Calculated properties

Task: estimate the r²SCAN result for Nb3AsTe3 (P63/m, no. 176).
Answer: fraction of the positive contribution to thermal expansion canceled by modes with negative Grüneisen parameters at 300 K (r2SCAN) 0.00 %, mean linear thermal expansion coefficient at 300 K within the full quasi-harmonic approximation (r2SCAN) 10.8 ppm/K and thermal stress coefficient on Si (CTE from r2SCAN) 1.17 MPa/K